Calculated properties

Formula  Space group  Theory  Lowest Γ-point optical phonon frequency from a machine-learned potential (negative if imaginary) [cm-1]  ω_max(Γ) (MLIP, no LO-TO splitting) [cm-1]  Minimum phonon frequency over cell-doubling q-points with a machine-learned interatomic potential (negative values denote imaginary frequencies) [cm-1]  Frequency of the most unstable phonon mode with a machine-learned interatomic potential (negative, or 0 if all modes are stable) [cm-1]  Maximum phonon frequency (machine-learning potential) [cm-1]  First moment of the normalised phonon DOS from a machine-learned potential [cm-1]
Ga8Sb7As  F-43m  a learned potential, harmonic, on a structure that the potential relaxed and DFT didn't  45  236  40  0  245  152